Simulation summary

We ran r2SCAN+U+rVV10 on the (010) face of orthorhombic C$_4$H$_6$MnO$_6$ (No. 19) (terminated by H over HO, O, H (out of C$_2$H), half a plane of H, 2 C (out of C$_2$H) and O) and found that its E − E$_{VBM}$ of occupied surface states is 0.55 eV and its isotropic surface stress f (tensile positive) is -0.1 N/m. When the (010) surface of P2O5 (Fdd2) (ending in O over P) is calculated with DFT (r2SCAN), the E − E$_{VBM}$ of occupied surface states is 1.90 eV and the isotropic surface stress f (tensile positive) is 0.7 N/m. We ran DFT (r2SCAN) on the (0001) face of trigonal YF$_3$ (yttrium fluoride) (No. 165) (terminated by 3 F over F) and found that its E − E$_{VBM}$ of occupied surface states is 0.22 eV and its isotropic surface stress f (tensile positive) is 2.2 N/m. When the (110) face of orthorhombic CaSeO$_4$ (No. 64) (terminated by O over O and CaSe) is calculated with DFT (r2SCAN), the E − E$_{VBM}$ of occupied surface states is 0.26 eV and the isotropic surface stress f (tensile positive) is 1.0 N/m. We ran r2SCAN+U on the (10$\bar{1}$4) face of ilmenite-type NiMnO$_3$ (terminated by O over 2 O) and found that its E − E$_{VBM}$ of occupied surface states is 0.60 eV, its offset of the empty surface band minimum below the bulk CBM is 0.34 eV and its isotropic surface stress f (tensile positive) is 2.1 N/m. We ran r2SCAN+rVV10 on the (010) face of monoclinic SrNi(CN)$_4$·5H$_2$O (No. 12) (terminated by 2 H over 2 H and 2 N) and found that its E − E$_{VBM}$ of occupied surface states is 0.28 eV and its isotropic surface stress f (tensile positive) is 0.7 N/m. When the (010) surface of Mg3Ta2O8 (C2/c) (ending in 2 Mg over 2 O) is calculated with DFT (r2SCAN), the E − E$_{VBM}$ of occupied surface states is 0.37 eV and the isotropic surface stress f (tensile positive) is 2.0 N/m. When the (010) face of triclinic BiMnO(AsO$_4$) (No. 2) (terminated by half a plane of O over half a plane of Bi, half a plane of Bi, half a plane of O and O) is calculated with r2SCAN+U, the E − E$_{VBM}$ of occupied surface states is 0.12 eV, the offset of the empty surface band minimum below the bulk CBM is 0.36 eV and the isotropic surface stress f (tensile positive) is 0.9 N/m. We ran DFT (r2SCAN) on the (101) face of orthorhombic Ca$_4$FeN$_4$ (calcium iron nitride) (No. 73) (terminated by half a plane of N over CaN) and found that its E − E$_{VBM}$ of occupied surface states is 0.18 eV, its offset of the empty surface band minimum below the bulk CBM is 0.16 eV and its isotropic surface stress f (tensile positive) is 0.5 N/m. When the (010) face of triclinic SrSe$_2$O$_5$ (No. 2) (terminated by O over O and O) is calculated with DFT (r2SCAN), the E − E$_{VBM}$ of occupied surface states is 0.27 eV and the isotropic surface stress f (tensile positive) is 0.4 N/m. When the (100) face of monoclinic Ca$_4$Mg[B$_4$O$_6$(OH)$_6$](CO$_3$)$_2$ (No. 12) (terminated by H over 2 O) is calculated with r2SCAN+rVV10, the E − E$_{VBM}$ of occupied surface states is 0.55 eV, the offset of the empty surface band minimum below the bulk CBM is 0.34 eV and the isotropic surface stress f (tensile positive) is 0.7 N/m. We ran DFT (r2SCAN) on the (11$\bar{1}$) face of monoclinic Ba(BF$_4$)$_2$ (No. 12) (terminated by 2 F over F) and found that its E − E$_{VBM}$ of occupied surface states is 0.39 eV and its isotropic surface stress f (tensile positive) is 0.6 N/m. We ran DFT (r2SCAN) on the (10$\bar{1}$) face of monoclinic Ca$_2$GaRuO$_6$ (calcium gallium ruthenium oxide) (No. 14) (terminated by half a plane of O over half a plane of O and O) and found that its E − E$_{VBM}$ of occupied surface states is 0.76 eV and its isotropic surface stress f (tensile positive) is 1.2 N/m. We ran DFT (r2SCAN) on the (101) surface of SnF4 (I41/amd) (ending in F over F and 2 F) and found that its E − E$_{VBM}$ of occupied surface states is 0.22 eV and its isotropic surface stress f (tensile positive) is 0.2 N/m. When the (10$\bar{1}$) face of monoclinic KHTeOF$_4$ (No. 4) (terminated by half a plane of F over half a plane of F and Te) is calculated with DFT (r2SCAN), the E − E$_{VBM}$ of occupied surface states is 0.24 eV and the isotropic surface stress f (tensile positive) is 0.1 N/m. We ran DFT (r2SCAN) on the (0001) face of trigonal CaPdTeO$_6$ (No. 163) (terminated by half a plane of Ca over 3 O) and found that its E − E$_{VBM}$ of occupied surface states is 0.17 eV and its isotropic surface stress f (tensile positive) is -1.3 N/m.